Calculated properties

compound; case; theory; remark; stable charge with the Fermi level at the VBM of Si0.75Ge0.25 [e]; stable charge with the Fermi level at the CBM of Si0.75Ge0.25 [e]
an O vacancy with added F near the interface of SiO2 on Si0.75Ge0.25(001) strained to Si; 5.6 Å into the amorphous SiO2 from interface 1; DFT-HSE06; "one site in one model; shallow levels aren't counted"; 1; -1
Co on Si's site near the interface of pseudomorphic Si0.75Ge0.25 on Si(001); 2.1-Å depth into Si0.75Ge0.25 relative to interface 1, bonded to 4 Si atoms; HISS; "one site in one model; shallow levels aren't counted"; 0.00; -2